Crystal  Space group  Case  Functional  Remark  Result
silanol-terminated alpha-quartz SiO2(0001) (9.7 OH nm⁻², all geminal)  -  ordered monolayer of the silanetriol C6H7F9O3Si (O-H* + R-Si(OH)3 → O-Si(OH)2R* + H2O, R = 1H,1H,2H,2H-perfluorohexyl)  BEEF-vdW on rev-vdW-DF2 geometries  not checked against measurements; the silanes aren't cross-linked; a small difference, which magnifies errors  ΔE per added molecule (2.44 → 3.25 molecules/nm², ΔE < 0 favorable) -0.3 eV
bare Ru(0001)  -  AlCl3 adsorbed, 1.01 nm² cell  r2SCAN+rVV10  -  nearest-neighbor distance from the molecule's Al to surface Ru 2.49 Å; nearest-neighbor distance from the molecule's Cl to surface Ru 2.46 Å; relative lengthening of the molecule's most elongated Al-Cl bond upon adsorption 10 %; total Bader charge of the adsorbed molecule 0.07 e
3C-SiC (F-43m) at a substitutional B doping level of 4.5×10²⁰/cm³ (0.926% of C sites)  -  periodic dopants in charge state q = 0, undoped lattice parameters from r2SCAN, w/o SOC  DFT-r2SCAN  not checked against measurements; its carriers are neither clearly free nor bound; the valence band edge is ill-defined  theoretical minority-spin in-gap impurity band centroid above the valence band edge 0.12 eV; theoretical low-energy edge of the spin-minority impurity band (IB) in the forbidden gap, measured from the VB top -0.03 eV; theoretical energy above E_v of the top of the minority-spin impurity band in the band gap 0.22 eV; minority-spin in-gap impurity band filling 71 %; B-projected weight of the in-gap impurity band (minority spin) 16 %; proportion of the impurity-induced minority-spin gap states on the boron atom's nearest neighbours 16 %
vapor-phase conversion of MoO2Cl2 and Al(CH3)3 into MoO2(CH3)Cl and Al(CH3)2Cl by exchange of ligands  -  -  PW6B95-D3(BJ)//ωB97X-D3(BJ)  not checked against measurements  Δ_rH(298 K) -51.7 kJ mol⁻¹
amorphous In-Ga-Zn oxide (In:Ga:Zn = 5:1:3)  -  O atom (bonded to 2 In and 2 Zn; 3.19 Å from the defect) at an O vacancy holding two H (charge 0; as two H on metals; the missing O was bonded to 3 In and 1 Ga; nearest metals Ga at 1.9 Å, In at 2.3 Å, In at 2.3 Å, In at 2.4 Å and In at 3.5 Å)  DFT-r2SCAN  not checked against measurements; a learned potential made the glass; with the core hole its sign may differ  initial-state contribution to the O 1s binding energy shift from the average over O atoms in the defect-free film 0.21 eV; O 1s BE shift (initial state only, same atom, defective minus pristine) 0.40 eV
aqueous cleavage of the Si-O bond of Si(OH)3-OAs(OH)2 (a cluster model of arsenic-doped oxide) by acid hydrolysis with H3O⁺  -  explicit solvation by 3 further H2O, 1 mol dm⁻³ etchant, by an associative mechanism  ωB97M-V/C-PCM//B3LYP-D4  this method missed its lab check; probably too high, as the hydronium must stay beside the bond  Gibbs energy of activation at 25 °C taken as the largest increase from the reactants or any preceding minimum 76.5 kJ mol⁻¹; log10 of the Eyring rate constant per bond (s⁻¹) at 25 °C and 1 M etchant -0.6
OCH3 on hydroxylated α-Al2O3(0001) with 15.3 bridging OH per nm²  -  molecular adsorption, coverage 0.73 nm⁻²  HSE06-D3//r2SCAN+rVV10  not checked against measurements  electronic adsorption energy ΔE_ads, exothermic negative -0.46 eV
amorphous InGaZnO4 (cooled at 3 K/ps)  -  O atom (bonded to 2 Ga and 1 Zn; 2.76 Å from the defect) at an O vacancy (charge 0; the missing O was bonded to 1 Ga and 3 Zn; nearest metals Ga at 1.6 Å, Zn at 1.8 Å, Zn at 1.8 Å, Zn at 3.1 Å and Ga at 3.4 Å)  LAK on r2SCAN geometries  such values missed their lab check; a learned potential made the glass  ¹⁷O QCC (C_Q) 4.70 MHz
otherwise adsorbate-free Ge(001)-(2×1)  -  reaction Br* + H* → HBr(g) (recombinative desorption) at the two atoms of one dimer (Ge-Br and Ge-H), slab model with a 2.56 nm² lateral cell  RPBE//r2SCAN+rVV10  r2SCAN+rVV10 missed its lab check on barriers; no saddle was found  activation energy E_a 1.44 eV
C at the Rh(111)/N-terminated wurtzite AlN(000-1) coincidence interface  -  solute coverage 1 atom per 0.75 nm², 4:3 coincidence cell, 30° rotation, AlN strained -0.1% and -0.1%  DFT-r2SCAN  not checked against measurements; an idealized interface, with no sites tried inside the AlN  energy to move a solute from an interstitial site in bulk Rh to the Rh fracture surface (negative if bound) -0.75 eV
ordered In0.75Al0.25As  P-43m, no. 215  Sb_Al, ordered phase of the alloy  DD-RSH-CAM  -  emission bandwidth at 300 K for hole capture by a center of charge +1 0.26 eV
M-phase (P21/c) HfO2 (100) film with 5 layers of metal ions and vacuum on both sides  -  clean slab  HSE06 on r2SCAN+rVV10 geometries  this method missed its lab check; the k-mesh can miss a band edge  ionisation potential from the bulk valence band maximum at the higher-vacuum-level face 8.68 eV; ionization energy (IE) from the bulk VBM to the lower of the two faces' vacuum levels 8.41 eV
an isolated pair of neutral Cr and Sr atoms  -  lowest electronic state found, classical scattering by the repulsive part of the potential, by centre-of-mass energy  scalar-relativistic PBE0  not checked against measurements  transport cross section at 100 eV 3.91 Å²; transport cross section at 300 eV 2.43 Å²; transport cross section at 1000 eV 1.31 Å²; transport cross section at 3000 eV 0.650 Å²
B2H6 on clean Si(100)-p(2×2) with buckled dimers  -  coverage 0.85 per nm², reacted: 1 of its B on 1 Si, 1 of its H on 1 Si, rearranged, and in the adsorbate 1 B-H bond opened  rev-vdW-DF2//r2SCAN+rVV10  the same calculation in r2SCAN+rVV10 missed its lab check; other products may be lower  ΔE_ads, reactive, from the gas phase (exothermic < 0) -1.13 eV
isolated Al adatom on clean Ta-terminated θ-TaN(0001)  -  -  rev-vdW-DF2  the same calculation in r2SCAN+rVV10 missed its lab check on metal adatoms  adatom adsorption energy E_ads (gas-phase atom as zero, negative if bound) -3.728 eV
amorphous Si2N2O with 1.7 NH2, 3.4 OH and 3.4 NH per nm²  -  reaction O-H* + HfCl4 → O-HfCl3* + HCl, 1.18 nm² cell  ωB97M-V//r2SCAN+rVV10  not checked against measurements; its edge-sharing tetrahedra may be unusually reactive; one patch of a glass that a learned potential made; the slab has a lower form  E(separated products) − E(separated reactants) -0.47 eV